Simulation summary

1. SiH2I2 adsorbed on the Cl-precovered (8.1 nm⁻²), Si-terminated (112) surface of tetragonal MoSi2, 1.24 nm² surface supercell: rev-vdW-DF2 (remark: the surface itself rearranges; the layer has a lower arrangement that the search missed; may include a further rebuilding of the surface) longest I-Si bond length within the adsorbate 2.46 Å, Si-H bond length within the adsorbate 1.49 Å